r2SCAN+rVV10 run on ThReBr in P-3m1 finished: plasma frequency = 2.22 eV, rms Fermi velocity = 3.21 ×10⁵ m/s, resistivity times mean free path = 36.1 ×10⁻¹⁶ Ω m², lowest plasma frequency = 0.12 eV, highest plasma frequency = 2.72 eV, resistivity times mean free path along best axis = 24.1 ×10⁻¹⁶ Ω m²
DFT-r2SCAN run on CaLaRhCu in Amm2 finished: colour CIELAB (L*) = 77, colour CIELAB (a*) = 0.00, colour CIELAB (b*) = 0.00, colour CIELAB (C*) = 1
DFT-r2SCAN run on AuTeO4 in C2/m finished: mean Bader basin volume (Au) = 20.3 Å³, mean Bader basin volume (Te) = 8.9 Å³, mean Bader basin volume (O) = 12.0 Å³
r2SCAN+U run on ZnNiAu2O6 in C2/c finished: mean Bader charge (Zn) = 1.44 e, mean Bader charge (Ni) = 1.44 e, mean Bader charge (Au) = 1.29 e, mean Bader charge (O) = -0.91 e
DFT-r2SCAN run on Ca2Rh2As in Fdd2 finished: interband ε2 (0.5 eV) = 33, interband ε2 (0.75 eV) = 38, interband ε2 (1 eV) = 32, interband ε2 (1.25 eV) = 23, interband ε2 (1.5 eV) = 18, interband ε2 (2 eV) = 12
DFT-r2SCAN run on CeCdTl in P63/mmc finished: states at the Fermi level = 0.53 per eV per atom
r2SCAN+rVV10 run on C14H16B2F4N4 in P21/c finished: hole mass (along b) = 5.5 m_e, hole mass (at 9° from c) = 6.6 m_e, hole mass (at 9° from the normal to the bc plane) = 21 m_e
DFT-r2SCAN run on YNiAl2 in Cmcm finished: volume = 17.7 Å³ per atom
r2SCAN+rVV10 run on C4H11ClSi in Pna21 finished: elastic constant (C44) = 2.3 GPa, elastic constant (C55) = 4.1 GPa, elastic constant (C66) = 4.0 GPa
r2SCAN+U shifted to the HSE06 gap run on KV4(P4O13)(PO4)(P2O7) in P-1 finished: refractive index at 589 nm (at 30° from c) = 1.69, refractive index at 589 nm (at 18° from a) = 1.71, refractive index at 589 nm (at 65° from c) = 1.75
r2SCAN shifted to the HSE06 gap run on BiMgRuO6 in P-31c finished: calculated onset above band gap = 0.15 eV, onset of direct absorption at 10 per μm = 2.13 eV, direct absorption at 589 nm = 7.6 per μm, efficiency of an ideal solar cell 0.5 μm thick by direct absorption = 22.7 %
DFT-r2SCAN run on Li4GeRuO6 in C2 finished: magnetisation = 0.22 T
r2SCAN+U run on K2NaNpO4 in P2/m finished: electrons per atom (filled shells, K 3p) = 5.9, band centre from the valence band top (filled shells, K 3p) = -13.79 eV, electrons per atom (filled shells, Np 6d) = 1.6, band centre from the valence band top (filled shells, Np 6d) = -3.71 eV, electrons per atom (filled shells, Np 5f) = 3.7, band centre from the valence band top (filled shells, Np 5f) = -1.64 eV
r2SCAN+U run on SrCoF6 in R-3 finished: mean Bader charge (Sr) = 1.78 e, mean Bader charge (Co) = 2.01 e, mean Bader charge (F) = -0.63 e
r2SCAN+U run on SrLaFeSnO6 in Pc finished: elastic constant (C46) = 3.7 GPa
DFT-r2SCAN run on ScCu2Au in I4/mmm finished: nearest neighbours (Cu–Au) = 2.75 Å, nearest neighbours (Sc–Cu) = 2.75 Å